Calculated properties

Calculations on an O atom (bonded to 2 In and 1 Ga; 3.79 Å from the defect) at interstitial H (charge -1; as H on metal; nearest metals In at 1.8 Å, Ga at 3.0 Å, Ga at 3.0 Å, In at 3.0 Å and Zn at 3.1 Å) in low-density amorphous structure of InGaZnO4 at 4.75 grams per cubic centimetre with LAK on r2SCAN geometries (remark: such values missed their lab check; a learned potential made the glass; usually not the lowest form at this charge) yield a C_Q(¹⁷O) of 4.14 MHz.

Calculations on an O atom (bonded to 2 In and 2 Zn; 3.90 Å from the defect) at interstitial H (charge +1; as a hydroxyl; nearest metals Zn at 2.3 Å, Zn at 2.4 Å, Zn at 2.4 Å, In at 2.5 Å and Ga at 3.0 Å) in amorphous In-Ga-Zn-O (In:Ga:Zn = 4:2:3) with HSE06 on r2SCAN geometries (remark: such values missed their lab check; a learned potential made the glass) yield a C_Q(¹⁷O) of 3.55 MHz.